Computed values

reaction AlH(CH3)I* → AlHI* + CH3* on θ-CuAl2(101); non-spin-polarized r2SCAN+rVV10//rev-vdW-DF2 in VASP (remark: the same calculation in rev-vdW-DF2 missed its lab check; these minima needn't be the lowest); E$_{a}$,fwd (from the adjacent pre-TS minimum) 0.013 eV; barrier of the reverse reaction from the nearest minimum on the product side of the transition state 0.185 eV
the reaction CH2CCH* → CHCCH* + H* on Rh(100); non-spin-polarized r2SCAN+rVV10//rev-vdW-DF2 in VASP (remark: the same calculation in rev-vdW-DF2 missed its lab check; these minima needn't be the lowest); E$_{a}$,fwd (from the adjacent pre-TS minimum) 0.793 eV; barrier of the reverse reaction from the nearest minimum on the product side of the transition state 0.585 eV
reaction OH* → H* + O* on C54-TiSi2(131); non-spin-polarized r2SCAN+rVV10//rev-vdW-DF2 in VASP (remark: the same calculation in rev-vdW-DF2 missed its lab check; these minima needn't be the lowest); E$_{a}$,fwd (from the adjacent pre-TS minimum) 0.691 eV; barrier of the reverse reaction from the nearest minimum on the product side of the transition state 1.265 eV
HfH(NH)(ads) → Hf(NH)(ads) + H(ads) on HfN(100); non-spin-polarized r2SCAN+rVV10//rev-vdW-DF2 in VASP (remark: the same calculation in rev-vdW-DF2 missed its lab check; these minima needn't be the lowest); E$_{a}$,fwd (from the adjacent pre-TS minimum) 1.121 eV; barrier of the reverse reaction from the nearest minimum on the product side of the transition state 0.254 eV